Calculations on NaCu₃TiSe₄ in P-43m (temperature: 300, bands: hse06, carriers: electrons, doping: 19) with strained cells' stresses (r2SCAN) yield a longitudinal modulus CL as entered in AMSET of 63 GPa.
Calculations on BaLaThAu₃Bi₄ in Cc (temperature: 300, bands: hse06, carriers: holes, doping: 19) with strained cells' stresses (r2SCAN) yield a longitudinal modulus CL as entered in AMSET of 108 GPa.
Calculations on Se₅S in C2 (temperature: 600, bands: hse06, carriers: holes, doping: 19) with strained cells' stresses (r2SCAN) yield a longitudinal modulus CL as entered in AMSET of 22 GPa.